The Er_Al defect in sapphire (Al₂O₃) was studied in r2SCAN with HSE06 band edges + a polaron self-interaction correction (remark: the host's gap may be too narrow; 4f levels left out), where its (0/+) CTL above the VBM equals 1.16 eV and its (0/+) CTL below the CBM equals 6.95 eV.
The As_Ta defect in ferroelectric TaLiO₃ [#161] was studied in r2SCAN with HSE06 band edges + a polaron self-interaction correction (remark: the host's gap is unsure; the carriers probably lie mostly on the host's atoms), where its (0/+) CTL above the VBM equals 1.20 eV and its (0/+) CTL below the CBM equals 4.24 eV.
Within HSE06 hybrid DFT, H atom adsorbed on the surface of a freestanding 1T-PtSe₂ monolayer (remark: such values missed their lab check) is found to have a (0/+) CTL above the VBM of 0.75 eV, a (0/+) CTL below the CBM of 1.23 eV, a vacuum-referenced (+1/0) charge transition level of -5.39 eV, a (-/0) CTL above the VBM of 1.70 eV, a (-/0) CTL below the CBM of 0.28 eV and a vacuum-referenced (0/-1) charge transition level of -4.44 eV.
Within r2SCAN with HSE06 band edges, the Moᵢ defect in cubic Y₂O₃ [#206] (remark: a lower state may be missing; less sure for a partly filled d or f shell; an unsure finite-size correction; the host's gap may be too narrow) is found to have a (5+/6+) CTL above the VBM of 0.91 eV and a (5+/6+) CTL below the CBM of 4.75 eV.
substrate-free 1L 2H-MoTe₂ with one Y adatom was studied in rev-vdW-DF2 (remark: such values missed their lab check), where its (-/0) CTL above the VBM equals 1.41 eV, its (-/0) CTL below the CBM equals -0.30 eV and its vacuum-referenced (0/-1) charge transition level equals -3.67 eV.
Within DD-RSH-CAM, Cr on Ga's site in ZnInGaO4 [R3m] (remark: less sure for a partly filled d or f shell; a charge may not be stable; the host's gap may be too wide; this method missed its lab check) is found to have a (+/2+) CTL above the VBM of 0.28 eV, a (+/2+) CTL below the CBM of 4.19 eV, a (-/0) CTL above the VBM of 4.42 eV and a (-/0) CTL below the CBM of 0.04 eV.
Within HSE06 hybrid DFT, Nb_Mo–H_ad complex in free-standing monolayer 2H-MoSe₂ (remark: the same atoms are lower as another defect; a charge is only barely stable; such values missed their lab check) is found to have a (-/0) CTL above the VBM of 1.89 eV, a (-/0) CTL below the CBM of 0.09 eV and a vacuum-referenced (0/-1) charge transition level of -3.83 eV.
Within HSE06 hybrid DFT, oxygen interstitial in a-Ga₂O₃ (at the position where it settles into a peroxide moiety at charge 0, one O bridging Ga atoms at 1.88 and 2.15 Å, the other bridging Ga atoms at 1.98 and 2.08 Å) (remark: a learned potential made the glass; not checked against measurements, and a related check on crystals missed; one site in one model) is found to have a (2-/0) CTL above the VBM of 1.67 eV.
The Si_O defect in m-HfO₂ (4e Wyckoff site with mixed coordination by hafnium (3) and oxygen (1), ⟨d⟩ = 2.19 Å over all neighbours) was studied in DD-RSH-CAM, where its (2+/4+) CTL above the VBM equals 4.07 eV, its (2+/4+) CTL below the CBM equals 2.71 eV, its (0/2+) CTL above the VBM equals 5.08 eV, its (0/2+) CTL below the CBM equals 1.70 eV, its (2-/0) CTL above the VBM equals 5.45 eV and its (2-/0) CTL below the CBM equals 1.33 eV.
The Moᵢ defect in 3R-InSe was studied in HSE06 hybrid DFT (remark: a lower state may be missing; less sure for a partly filled d or f shell; this method missed its lab check), where its (+/2+) CTL above the VBM equals 0.75 eV and its (+/2+) CTL below the CBM equals 0.40 eV.
Mo on Al's site in ScAl7N8 [Cm] (an ordered alloy, on the 2a site with 4 N neighbours at a mean 1.91 Å) was studied in HSE06 hybrid DFT (remark: less sure for a partly filled d or f shell; a charge may not be stable; the host's gap may be too narrow), where its (2-/-) CTL above the VBM equals 5.22 eV and its (2-/-) CTL below the CBM equals 0.16 eV.
Sn on Te's site in rhombohedral Sb2Te3 [R-3m] (on the 6c site with 3 Sb neighbours at a mean 3.00 Å) was studied in r2SCAN+rVV10 with HSE06 band edges + a hydrogenic model with r2SCAN's band mass (remark: an unsure finite-size correction; a lower state may be missing; spin-orbit coupling matters here, and is left out; this method missed its lab check), where its (-/0) CTL above the VBM equals 0.00 eV, its (-/0) CTL below the CBM equals 0.43 eV, its (2-/-) CTL above the VBM equals 0.00 eV and its (2-/-) CTL below the CBM equals 0.43 eV.
substitutional Y on the W site in freestanding 2H-WS₂ monolayer was studied in rev-vdW-DF2 (remark: such values missed their lab check), where its (2-/-) CTL above the VBM equals 1.88 eV, its (2-/-) CTL below the CBM equals -0.02 eV and its vacuum-referenced (-1/-2) charge transition level equals -4.04 eV.
Within rev-vdW-DF2, N_S in free-standing monolayer 1T-ZrS₂ (remark: depends on the cell's size; one charge is never the lowest in HSE06 (negative U); such values missed their lab check) is found to have a (0/+) CTL above the VBM of -0.56 eV, a (0/+) CTL below the CBM of 1.70 eV and a vacuum-referenced (+1/0) charge transition level of -7.16 eV.
Within HISS, Pd on Si's site in beta-Si3N4 [P63/m] (net spin 2 μB at charge -2 and 1 μB at charge -3) (remark: this method missed its lab check) is found to have a (3-/2-) CTL above the VBM of 4.75 eV and a (3-/2-) CTL below the CBM of 1.88 eV.
Within r2SCAN with HSE06 band edges + a polaron self-interaction correction, the Mo_Ti defect in tetragonal perovskite TiBaO₃ (remark: the perfect host is probably unstable at 0 K; less sure for a partly filled d or f shell; the host's gap is unsure) is found to have a (+/2+) CTL above the VBM of 2.46 eV, a (+/2+) CTL below the CBM of 0.85 eV, a (-/+) CTL above the VBM of 2.75 eV and a (-/+) CTL below the CBM of 0.55 eV.